RPBE predicts that Fe diffusion in bulk Cu (remark: the same calculation in r2SCAN missed its lab check) has an energy of substitutional Fe relative to the lowest-energy Fe configuration there of 0.00 eV and an energy of the Fe–vacancy complex on Cu sites above the most stable Fe configuration there of 1.00 eV.